{"formula": "IrMnLiSb", "sg": "F4̄3m", "case": "elements: metals", "xc": "DFT-r2SCAN", "energy of the cheapest swap of two unlike atoms [eV]": 0.82}
{"formula": "SiOS₃", "sg": "I4̄", "xc": "DFT-HSE06", "theoretical band gap [eV]": 3.78}
{"formula": "RuO2", "sg": "Pbcn", "xc": "DFT-r2SCAN", "largest atomic moment [μB]": 0.78, "magnetisation [T]": 0.00, "size of the spin polarisation at Fermi level [%]": 0.00, "lead of parallel spins over the best other order [meV per magnetic atom]": -65}
{"formula": "BeGdBO₄", "sg": "P1", "xc": "DFT-r2SCAN", "volume [Å³ per atom]": 9.6}